First-principles data

Calculations on the water-solvated [Ce(NH₃)(H₂O)₈]⁴⁺ cation (tricapped trigonal prismatic, singlet) with B3LYP-D4/C-PCM with 12 explicit outer waters yield an avg. d(Ce–NH3) of 2.519 Å, a ⟨r(Ce–OH2)⟩ of 2.462 Å, a H-bond count with outer waters (solute as donor) of 16 and a n_HB accepted from outer-shell waters of 1.
Calculations on [Ce(NH₃)(OH)(H₂O)₆]2+ (solvent: water) (square antiprismatic, doublet) with B3LYP-D4/C-PCM with 12 explicit outer waters yield an avg. d(Ce–NH3) of 2.645 Å, a mean cerium–oxygen distance for coordinated OH⁻ of 2.399 Å, a ⟨r(Ce–OH2)⟩ of 2.626 Å, a H-bond count with outer waters (solute as donor) of 13 and a n_HB accepted from outer-shell waters of 7.